DFT results

At the DFT (PBEsol) level, ZrGa2-type TiAl2 shows a mean density of states in a window of roughly ±0.2 eV centred on EF of 0.427 states/eV per atom.
At the DFT (PBE) level, Cu5Ge2 (space group R-3m) (-3.6% biaxial strain in the (0001) plane) shows a mean density of states in a window of roughly ±0.2 eV centred on EF of 0.312 states/eV per atom, a strain-induced change in total energy of 26.48 meV/atom and a mean in-plane stress σ∥ (positive = tensile) of -8.202 GPa.
At the DFT (r2SCAN) level, tetragonal palladium zirconium phosphide PdZrP2 (space group P4/nmm) shows a mean density of states in a window of roughly ±0.2 eV centred on EF of 0.496 states/eV per atom.
According to BLYP, tetragonal MnFeCo intermetallic (space group I4mm) (remark: doubtful) has a mean density of states in a window of roughly ±0.2 eV centred on EF of 1.617 states/eV per atom, an avg. Fermi velocity vF of 2.390 10⁵ m/s, a spin polarization ratio near the Fermi energy of -29.59 % and a largest local spin magnetic moment μ_spin of 2.001 μ_B.
According to DFT-LDA, AgCu2Sn (space group Pmmn) has a mean density of states in a window of roughly ±0.2 eV centred on EF of 0.259 states/eV per atom.
At the PBE+rVV10L level, an isolated sheet of iron gallium sulfide FeGa2S4 (biaxial in-plane strain ε = +1.5%) shows a mean density of states in a window of roughly ±0.2 eV centred on EF of 0.563 states/eV per atom, a spin polarization ratio near the Fermi energy of -57.95 % and a largest local spin magnetic moment μ_spin of 3.336 μ_B.
According to DFT-LDA, hexagonal Sn2CGe (space group P6_3mc) has a mean density of states in a window of roughly ±0.2 eV centred on EF of 0.150 states/eV per atom.
According to DFT-LDA, tetragonal copper indium oxide CuInO2 (space group I4mm) (8 GPa) has a mean density of states in a window of roughly ±0.2 eV centred on EF of 0.223 states/eV per atom and an avg. Fermi velocity vF of 5.336 10⁵ m/s.
According to LDA (VWN), orthorhombic Ti3Zn intermetallic (space group Pmm2) ((001)-plane biaxial strain: +0.75%) has a mean density of states in a window of roughly ±0.2 eV centred on EF of 1.062 states/eV per atom and an avg. Fermi velocity vF of 1.502 10⁵ m/s.
According to DFT (PBEsol), monoclinic AgInSn intermetallic (space group Cm) (remark: doubtful) has a mean density of states in a window of roughly ±0.2 eV centred on EF of 0.350 states/eV per atom.
At the DFT (PBE) level, cubic nickel antimonide Ni3Sb (space group Pm-3m) shows a mean density of states in a window of roughly ±0.2 eV centred on EF of 0.926 states/eV per atom, an avg. Fermi velocity vF of 2.537 10⁵ m/s, a Voigt–Reuss–Hill shear modulus of 59.35 GPa, an aggregate Young's modulus Y (VRH) of 158.6 GPa, an elastic tensor component C11 of 233.7 GPa and an elastic tensor component C12 of 125.6 GPa.
According to r2SCAN+SOC, hexagonal LiMgSn intermetallic (space group P6_3/mmc) has a mean density of states in a window of roughly ±0.2 eV centred on EF of 0.335 states/eV per atom.
At the DFT (r2SCAN) level, tetragonal ordered Zr0.5Ti0.5N (space group P4/mmm) ((100)-plane biaxial strain: +1.5%) shows a mean density of states in a window of roughly ±0.2 eV centred on EF of 0.427 states/eV per atom, an avg. Fermi velocity vF of 7.152 10⁵ m/s, a strain-induced change in total energy of 8.275 meV/atom and a mean in-plane stress σ∥ (positive = tensile) of 7.888 GPa.
According to DFT (PBE), cubic Li2NiIn intermetallic (space group F-43m) ((111)-plane biaxial strain: -2.4%) has a mean density of states in a window of roughly ±0.2 eV centred on EF of 0.443 states/eV per atom and an avg. Fermi velocity vF of 7.045 10⁵ m/s.
According to optB86b-vdW, NbWS4 (space group Cm) has a mean density of states in a window of roughly ±0.2 eV centred on EF of 0.455 states/eV per atom.
At the WC level, monoclinic iridium platinum telluride IrPt2Te6 (space group C2/m) shows a mean density of states in a window of roughly ±0.2 eV centred on EF of 0.234 states/eV per atom.
At the RPBE+SOC level, monoclinic platinum palladium silicide Pt3PdSi4 (space group Pm) shows a mean density of states in a window of roughly ±0.2 eV centred on EF of 0.238 states/eV per atom.
According to DFT (PBE), tetragonal tantalum niobium boride TaNb2B2 (space group P4/mbm) ((001)-plane biaxial strain: +3%) has a mean density of states in a window of roughly ±0.2 eV centred on EF of 0.326 states/eV per atom, a strain-induced change in total energy of 35.66 meV/atom and a mean in-plane stress σ∥ (positive = tensile) of 14.27 GPa.
At the DFT (PBE) level, rhombohedral aluminum vanadium oxide AlV3O6 (space group R3) (+2.4% axial strain along [0001] at fixed cross-section) shows a mean density of states in a window of roughly ±0.2 eV centred on EF of 0.685 states/eV per atom, a spin polarization ratio near the Fermi energy of 99.91 %, a largest local spin magnetic moment μ_spin of 1.871 μ_B and a tension-positive uniaxial stress of 7.666 GPa.
According to PBE+D3(BJ), trigonal hafnium zirconium vanadium telluride HfZrVTe6 (space group P3m1) (under uniaxial strain of +4.5% in the [1-100] direction) has a mean density of states in a window of roughly ±0.2 eV centred on EF of 0.483 states/eV per atom, a spin polarization ratio near the Fermi energy of 40.41 %, a largest local spin magnetic moment μ_spin of 1.428 μ_B and a tension-positive uniaxial stress of 2.548 GPa.
At the DFT (r2SCAN) level, hexagonal lanthanum iridium silicide LaIr3Si2 (space group P6/mmm) shows a mean density of states in a window of roughly ±0.2 eV centred on EF of 0.235 states/eV per atom.
At the DFT (r2SCAN) level, orthorhombic Ge2ZrNbO6 (space group Pmm2) shows a mean density of states in a window of roughly ±0.2 eV centred on EF of 0.217 states/eV per atom.
According to DFT (PBEsol), tetragonal lead cadmium sulfide PbCdS2 (space group P4/mmm) has a mean density of states in a window of roughly ±0.2 eV centred on EF of 0.139 states/eV per atom.
At the LDA (VWN) level, tetragonal Mn4AuZn3 intermetallic (space group P4/mmm) (under uniaxial strain of -1% in the [100] direction) shows a mean density of states in a window of roughly ±0.2 eV centred on EF of 0.733 states/eV per atom, a spin polarization ratio near the Fermi energy of -34.18 % and a largest local spin magnetic moment μ_spin of 3.490 μ_B.